Simulation summary

binary-encounter-Bethe (BEB) theory on Hartree-Fock orbitals with an ωB97M-V threshold predicts that gaseous AlMe2(NMe2) (name: (dimethylamido)dimethylaluminium) (remark: this method missed its lab check) has a maximum total electron ionization cross section σ_max of 16.9 Å².

binary-encounter-Bethe (BEB) theory on G0W0 levels//ωB97X-D3(BJ) gives gaseous Nb(OEt)5 (name: pentaethoxoniobium) (remark: not checked against measurements) a maximum total electron ionization cross section σ_max of 44.2 Å² and an energy of the electron-impact ionisation cross-section maximum of 78 eV.

binary-encounter-Bethe (BEB) theory on Hartree-Fock orbitals with an ωB97M-V threshold gives gaseous CoCp(NH3) (name: ammine(cyclopentadienyl)cobalt) (remark: not checked against measurements) a maximum total electron ionization cross section σ_max of 18.4 Å².

binary-encounter-Bethe (BEB) theory on Hartree-Fock orbitals with an ωB97M-V threshold gives gaseous GaCl3(NMe3) (name: trichloro(trimethylamine)gallium) (remark: this method missed its lab check) a maximum total electron ionization cross section σ_max of 21.2 Å².

binary-encounter-Bethe (BEB) theory on Hartree-Fock orbitals with an ωB97M-V threshold predicts that gaseous TiEt4 (name: tetraethyltitanium) (remark: not checked against measurements) has a maximum total electron ionization cross section σ_max of 27.2 Å² and an energy of the electron-impact ionisation cross-section maximum of 72 eV.

binary-encounter-Bethe (BEB) theory on G0W0 levels//ωB97X-D3(BJ) predicts that gaseous SeO(OH) (name: hydroxooxoselenium) (remark: this method missed its lab check) has a maximum total electron ionization cross section σ_max of 7.22 Å².

binary-encounter-Bethe (BEB) theory on Hartree-Fock orbitals with an ωB97M-V threshold predicts that gaseous BH3(AsH3) (name: (arsine)trihydridoboron) (remark: this method missed its lab check) has a maximum total electron ionization cross section σ_max of 8.13 Å².

binary-encounter-Bethe (BEB) theory on G0W0 levels//ωB97X-D3(BJ) predicts that gaseous Rh(NH2)(chd) (name: amido(1,3-cyclohexadiene)rhodium) (remark: not checked against measurements) has a maximum total electron ionization cross section σ_max of 26.5 Å² and an energy of the electron-impact ionisation cross-section maximum of 72 eV.

binary-encounter-Bethe (BEB) theory on G0W0 levels//ωB97X-D3(BJ) predicts that gaseous SiEtCl2 (name: dichloro(ethyl)silicon) (remark: this method missed its lab check) has a maximum total electron ionization cross section σ_max of 16.0 Å².

binary-encounter-Bethe (BEB) theory on Hartree-Fock orbitals with an ωB97M-V threshold gives gaseous TeCl(NHtBu) (name: (tert-butylamido)chlorotellurium) (remark: this method missed its lab check) a maximum total electron ionization cross section σ_max of 20.4 Å².

binary-encounter-Bethe (BEB) theory on G0W0 levels//ωB97X-D3(BJ) gives gaseous RhCl(CO) (name: carbonylchlororhodium) (remark: not checked against measurements; a ground state's spin is unsure) a maximum total electron ionization cross section σ_max of 12.4 Å² and an energy of the electron-impact ionisation cross-section maximum of 77 eV.

binary-encounter-Bethe (BEB) theory on G0W0 levels//ωB97X-D3(BJ) gives gaseous NtBu (name: tert-butylnitrene) (remark: this method missed its lab check) a maximum total electron ionization cross section σ_max of 13.1 Å².

binary-encounter-Bethe (BEB) theory on G0W0 levels//ωB97X-D3(BJ) predicts that gaseous Mn(OH)(Me-amd) (name: (N,N'-dimethylacetamidinato)(hydroxo)manganese) (remark: not checked against measurements) has a maximum total electron ionization cross section σ_max of 21.7 Å² and an energy of the electron-impact ionisation cross-section maximum of 80 eV.

binary-encounter-Bethe (BEB) theory on G0W0 levels//ωB97X-D3(BJ) predicts that gaseous GaCl(OH2) (name: aquachlorogallium) (remark: this method missed its lab check) has a maximum total electron ionization cross section σ_max of 9.59 Å².

binary-encounter-Bethe (BEB) theory on Hartree-Fock orbitals with an ωB97M-V threshold predicts that gaseous ZnCl(OEt) (name: chloro(ethoxo)zinc) (remark: this method missed its lab check) has a maximum total electron ionization cross section σ_max of 12.2 Å².

binary-encounter-Bethe (BEB) theory on G0W0 levels//ωB97X-D3(BJ) predicts that gaseous IrBr4 (name: iridium tetrabromide) (remark: not checked against measurements; a ground state's spin is unsure) has a maximum total electron ionization cross section σ_max of 23.3 Å² and an energy of the electron-impact ionisation cross-section maximum of 62 eV.

binary-encounter-Bethe (BEB) theory on G0W0 levels//ωB97X-D3(BJ) gives gaseous TaS2 (name: tantalum disulfide) (remark: not checked against measurements) a maximum total electron ionization cross section σ_max of 14.4 Å² and an energy of the electron-impact ionisation cross-section maximum of 56 eV.

binary-encounter-Bethe (BEB) theory on Hartree-Fock orbitals with an ωB97M-V threshold predicts that gaseous BF3(NHMe2) (name: (dimethylamine)trifluoroboron) (remark: this method missed its lab check; its ionization threshold is unsure) has a maximum total electron ionization cross section σ_max of 11.2 Å².

binary-encounter-Bethe (BEB) theory on G0W0 levels//ωB97X-D3(BJ) gives gaseous NMe2Pr (name: N,N-dimethylpropylamine) (remark: this method missed its lab check) a maximum total electron ionization cross section σ_max of 17.5 Å².

binary-encounter-Bethe (BEB) theory on Hartree-Fock orbitals with an ωB97M-V threshold gives gaseous SnH2(OH2) (name: aquadihydridotin) (remark: this method missed its lab check) a maximum total electron ionization cross section σ_max of 7.81 Å².

binary-encounter-Bethe (BEB) theory on G0W0 levels//ωB97X-D3(BJ) gives gaseous Y(NH2)(NMe2)2 (name: amidobis(dimethylamido)yttrium) (remark: not checked against measurements) a maximum total electron ionization cross section σ_max of 26.2 Å² and an energy of the electron-impact ionisation cross-section maximum of 72 eV.

binary-encounter-Bethe (BEB) theory on G0W0 levels//ωB97X-D3(BJ) gives gaseous SnCl(NH2)3 (name: triamidochlorotin) (remark: this method missed its lab check) a maximum total electron ionization cross section σ_max of 15.5 Å².

binary-encounter-Bethe (BEB) theory on Hartree-Fock orbitals with an ωB97M-V threshold gives gaseous SnH3(vinyl) (name: trihydrido(vinyl)tin) (remark: this method missed its lab check) a maximum total electron ionization cross section σ_max of 9.86 Å².

binary-encounter-Bethe (BEB) theory on G0W0 levels//ωB97X-D3(BJ) gives gaseous Zr(NMe2)(OH)2 (name: (dimethylamido)dihydroxozirconium) (remark: not checked against measurements) a maximum total electron ionization cross section σ_max of 18.6 Å² and an energy of the electron-impact ionisation cross-section maximum of 74 eV.

binary-encounter-Bethe (BEB) theory on Hartree-Fock orbitals with an ωB97M-V threshold predicts that gaseous SbF2Br (name: bromodifluoroantimony) (remark: this method missed its lab check) has a maximum total electron ionization cross section σ_max of 8.83 Å².

binary-encounter-Bethe (BEB) theory on G0W0 levels//ωB97X-D3(BJ) gives gaseous MgCp(NHtBu) (name: (tert-butylamido)(cyclopentadienyl)magnesium) (remark: this method missed its lab check) a maximum total electron ionization cross section σ_max of 29.6 Å².

binary-encounter-Bethe (BEB) theory on G0W0 levels//ωB97X-D3(BJ) gives gaseous SePh2 (name: diphenylselenium) (remark: this method missed its lab check) a maximum total electron ionization cross section σ_max of 32.7 Å².

binary-encounter-Bethe (BEB) theory on G0W0 levels//ωB97X-D3(BJ) gives gaseous Cr(CO)4(SMe2) (name: tetracarbonyl(dimethyl sulfide)chromium) (remark: not checked against measurements) a maximum total electron ionization cross section σ_max of 27.0 Å² and an energy of the electron-impact ionisation cross-section maximum of 84 eV.

binary-encounter-Bethe (BEB) theory on G0W0 levels//ωB97X-D3(BJ) predicts that gaseous P(NMe2)2 (name: bis(dimethylamido)phosphorus) (remark: this method missed its lab check) has a maximum total electron ionization cross section σ_max of 21.4 Å².

binary-encounter-Bethe (BEB) theory on G0W0 levels//ωB97X-D3(BJ) predicts that gaseous SiMeF (name: fluoro(methyl)silicon) (remark: this method missed its lab check) has a maximum total electron ionization cross section σ_max of 7.48 Å².

binary-encounter-Bethe (BEB) theory on G0W0 levels//ωB97X-D3(BJ) gives gaseous Ta(NtBu)(NEtMe) (name: (tert-butylimido)(ethylmethylamido)tantalum) (remark: not checked against measurements) a maximum total electron ionization cross section σ_max of 32.4 Å² and an energy of the electron-impact ionisation cross-section maximum of 68 eV.

binary-encounter-Bethe (BEB) theory on Hartree-Fock orbitals with an ωB97M-V threshold predicts that gaseous BMe2(hfac) (name: (hexafluoroacetylacetonato)dimethylborane) (remark: this method missed its lab check) has a maximum total electron ionization cross section σ_max of 21.6 Å².